Calculated properties

Formula & Space group & Method & Remark & Formation energy per atom [eV/atom] \\
\hline
MgSnO$_2$ & P4mm & LDA & - & -2.0 \\
Ca$_2$TiMnO$_6$ & P4/mmm & LDA & not the ground state; doubtful: it includes the strain energy of another functional's geometry & -3.1 \\
Mn$_3$Ni$_5$ & Im-3m & rSCAN & doubtful: it includes the strain energy of another functional's geometry & -0.2 \\
SbInS$_2$ & P-6m2 & MACE-MPA-0 (machine-learned potential) & - & -0.1 \\